K2Ca2(SO4)3 (P213) / r2SCAN / CBM effective mass: 0.59 mₑ
NaErP₄O₁₂ (P2₁/c) / r²SCAN shifted to the HSE06 gap / refractive index nb at 589 nm: 1.60 / index of refraction along a at a wavelength of 589 nm: 1.60 / index of refraction at 589 nm for light polarized perpendicular to the ab-plane: 1.63
Cu₂MgSi₄O₁₂ (P1̄) / HSE06 / calculated energy band gap: 2.62 eV
SrCaCu (C2/m) / r2SCAN / CIELAB lightness L*: 85 / color coordinate a*: -1 / colour coordinate b*: 12 / C* value in CIELAB color space: 12
Na₂BaPbO₄ (I4̄2m) / r2SCAN / distance between the nearest lead and oxygen atoms: 2.08 angstrom / distance between the nearest sodium and oxygen atoms: 2.27 angstrom / distance between the nearest barium and oxygen atoms: 2.73 angstrom
Cs₂Cr(NO₃)₅ (P3₂21) / r²SCAN+U / average Bader charge of Cs: 0.95 e / average Bader charge of Cr: 1.91 e / average Bader charge of N: 0.90 e / average Bader charge of O: -0.55 e
La₄RuSe₂S (P2/m) / r²SCAN+rVV10 / electronic DOS at the Fermi energy: 0.71 per eV per atom
Ti₆C₅F (C2/m) / r2SCAN / formation energy from the elements: -1.27 eV/atom
Ta₃Rh₂Pt₃ (Immm) / r2SCAN / distance between the nearest tantalum and rhodium atoms: 2.66 angstrom / first-neighbor distance r(Pt–Pt): 2.77 angstrom / distance between the nearest tantalum and platinum atoms: 2.77 angstrom
La₃Ga₈ (Immm) / r2SCAN / electronic DOS at the Fermi energy: 0.27 per eV per atom
GdRuB2 (Pnma) / r2SCAN / gadolinium electric field gradient (Vzz): 10.1 ×10²¹ V/m² / Gd quadrupolar asymmetry parameter ηQ: 0.49 / Gd quadrupolar coupling magnitude: 312 MHz / highest Gd NQR frequency: 162 MHz / ruthenium electric field gradient (Vzz): 8.22 ×10²¹ V/m² / Ru quadrupolar asymmetry parameter ηQ: 0.60
AgAlSiTe4 (I-4) / r²SCAN+rVV10 shifted to the HSE06 gap / ordinary refractive index at 589 nm: 3.30 / refractive index along the c axis at 589 nm: 3.31